Computed values

Task: estimate the r²SCAN result for niobium monosulfide in P-3m1, trigonal.
Answer: near-Fermi-level density of states (DOS, window half-width ≈ 0.4 eV) 0.582 states/eV per atom